First-principles data

## Zr4AlN2 (Cmcm)
HSE06 hybrid DFT results
density of states within about 0.4 eV of the Fermi level: 0.324 states/eV per atom
shear modulus (Hill average): 105.7 GPa
Young's modulus (Hill average): 263.2 GPa
Poisson's ratio (Hill average): 0.245

## ordered Al0.5In0.5 (Pmma)
vdW-DF3-opt1 results
density of states within about 0.4 eV of the Fermi level: 0.445 states/eV per atom

## Fe5Co6Si (Immm)
HSE06 hybrid DFT results
density of states within about 0.4 eV of the Fermi level: 0.118 states/eV per atom
spin polarisation near the Fermi level: 84.70 %
largest spin moment on one atom: 3.336 μB

## Ta2WAl (P4/mmm), neutral Ta-on-Al antisite, 32-atom cell
DFT (PBEsol) results
density of states within about 0.4 eV of the Fermi level: 0.608 states/eV per atom

## BaSr4Ca8 (C2/m)
HSEsol results
density of states within about 0.4 eV of the Fermi level: 0.939 states/eV per atom

## Zn2Al7 (P-31m), Cd incorporated on the Zn sublattice, 1/6 substitution
r2SCAN meta-GGA results
remark: doubtful
density of states within about 0.4 eV of the Fermi level: 0.317 states/eV per atom

## NbSiSe (P4/nmm), Zn incorporated on the Si sublattice, 1/8 substitution
MGGAC results
density of states within about 0.4 eV of the Fermi level: 0.365 states/eV per atom

## Zr6GaBi2 (P-62m)
rev-vdW-DF2 results
density of states within about 0.4 eV of the Fermi level: 0.501 states/eV per atom

## MgIn9Ga2 (P4/mmm), Tl incorporated on the Ga sublattice, 1/4 substitution
r²SCAN+D3(BJ) results
density of states within about 0.4 eV of the Fermi level: 0.388 states/eV per atom

## Co6PtNi2Al3 (P-1), Pd incorporated on the Ni sublattice, 1/4 substitution
DFT (PBEsol) results
density of states within about 0.4 eV of the Fermi level: 1.115 states/eV per atom
spin polarisation near the Fermi level: -54.04 %
net spin moment of the cell: 16.62 μB
largest spin moment on one atom: 1.353 μB

## TbCu4In (F-43m), Ag substituting for Cu, 1 in 16
LDA+U results
density of states within about 0.4 eV of the Fermi level: 0.195 states/eV per atom
spin polarisation near the Fermi level: -6.10 %
net spin moment of the cell: 24.08 μB
largest spin moment on one atom: 5.936 μB

## Cr2C (R-3m), P incorporated on the C sublattice, P doping level: 8.33%
DFT (PBEsol) results
density of states within about 0.4 eV of the Fermi level: 0.884 states/eV per atom